TlRe3S4Cl2 (P-1) by r²SCAN+rVV10 => electron band mass 3.40 m_0
CsB9H14 (P-1) by r2SCAN => electron band mass 3.80 m_0
Rb2EuMgSb2 (P-4m2) by r²SCAN+rVV10 => electron band mass 0.32 m_0
K2HfCl8 (C2/m) by r²SCAN+rVV10 => electron band mass 2.90 m_0
AgGe2BO6 (C2/c) by r2SCAN => electron band mass 0.40 m_0
BaSrOTe (P4/nmm) by r²SCAN+rVV10 => electron band mass 0.37 m_0
Ba2B2O5 (P21/c) by r2SCAN => electron band mass 0.59 m_0
NaSbO2F2 (P21/c) by r2SCAN => electron band mass 0.61 m_0
Sb3SeBr4Cl3 (P3m1) by r²SCAN+rVV10 => electron band mass 0.50 m_0
Ba3AlP3 (Cmce) by r²SCAN+rVV10 => electron band mass 0.76 m_0
Rb3Y2SbTe6 (C2/m) by r²SCAN+rVV10 => electron band mass 1.40 m_0
K2La2Ti3O10 (I4/mmm) by r2SCAN => electron band mass 0.68 m_0
CaSn2S5 (Pmmn) by r²SCAN+rVV10 => electron band mass 0.36 m_0
NaSc(SeO3)2 (Pnma) by r2SCAN => electron band mass 4.90 m_0
Tl2PuBrCl4 (R-3m) by r²SCAN+rVV10 => electron band mass 25.00 m_0
K2AgPu3O12 (C2/m) by r2SCAN => electron band mass 2.20 m_0